First-principles data

We ran LDA on FeMnSnV (space group F-43m) and found that its average volume per atom is 12.5 A^3/atom.
When Al5CoNbTi3 (space group P4mm) (-2% uniaxial strain along [001]) is calculated with PBEsol, the average volume per atom is 14.9 A^3/atom.
We ran MACE-MPA-0 (machine-learned potential) on LaMnNP (space group P4/nmm) (remark: without LO-TO splitting) and found that its highest optical phonon frequency at Γ is 576 cm^-1.
We ran PBEsol on GaPd6W (space group P4/mmm) and found that its average volume per atom is 14.5 A^3/atom.
When InPd (space group C2/m) is calculated with SCAN+rVV10, the N(E) within ~0.2 eV of EF is 0.345 states/eV per atom and the energy relative to the CsCl-type phase is -6.11 meV atom⁻¹.
When BiBrClO4SbSr2 (space group Pm) (at 4 GPa) is calculated with HSE06, the unit-cell edge length a is 6.645 angstrom, the lattice constant b is 4.156 angstrom, the c-axis length is 7.660 angstrom, the ρ_calc is 5.553 g/cm^3, the average nearest-neighbor distance ⟨dNN⟩ is 2.290 angstrom and the shortest Cl–neighbor distance in the first coordination shell is 2.901 angstrom.
We ran HSE06 on Ni3Pt5Si4 (space group C2) (remark: doubtful: it includes the strain energy of another functional's geometry) and found that its total energy minus that of the I-42m configuration in which 75% of pairs are unlike is 20.39 meV atom⁻¹.
We ran r2SCAN on Ga4N2AsSb (space group P-4m2) and found that its unit-cell edge length a is 3.641 angstrom, its c-axis length is 10.67 angstrom, its ρ_calc is 5.914 g/cm^3 and its average nearest-neighbor distance ⟨dNN⟩ is 2.168 angstrom.
When TaRhCu4 (space group F-43m) is calculated with PBEsol, the incompressibility is 221 GPa.
When PdSb3Ta2 (space group P-4m2) is calculated with PET-OMat-S (machine-learned potential), the heat of formation is -0.10 eV atom⁻¹.
We ran r2SCAN on AlInN3Sc (space group P3m1) and found that its average volume per atom is 13.5 A^3/atom.
When SrPd2AsP3 (space group Imm2) (-0.8% biaxial strain in the (010) plane) is calculated with r2SCAN, the N(E) within ~0.2 eV of EF is 0.153 states/eV per atom, the elastic strain energy is 1.512 meV atom⁻¹ and the average in-plane stress (σxx + σyy)/2 (tensile > 0) is -1.581 GPa.